crystal & symmetry & method & remark & highest phonon wavenumber at q = 0 (without LO–TO splitting) [1/cm] \\
\hline
Bi2Ge3O9 & P63/m & r2SCAN meta-GGA & without LO-TO splitting & 888 \\
F4N2SrTh2 & I4/mmm, No. 139 & r2SCAN meta-GGA & without LO-TO splitting & 617 \\
pyrite-type platinum diphosphide & Pa-3, No. 205 & r2SCAN meta-GGA & without LO-TO splitting & 508 \\
Tl2Sr(SeO4)2 & R-3m & r2SCAN meta-GGA & without LO-TO splitting & 871 \\